DFT results

* wurtzite gallium(III) nitride (#186), fluorine incorporated on the nitrogen sublattice complexed with manganese incorporated on the gallium sublattice (F_N–Mn_Ga), charge -1, spin 5/2, about C1 symmetry, nucleus: Mn with 3 N at 2.04 to 2.09 Å and 1 F at 2.09 Å, part of the defect and with the most spin: hybrid DFT (HSE06) (remark: transition-metal guests' couplings missed their lab check; the orbital term is left out, and may be large) isotropic ⁵⁵Mn HFC a_iso -92.8 MHz, ⁵⁵Mn dipolar HFC constant (A∥ − A_iso)/2 -3.07 MHz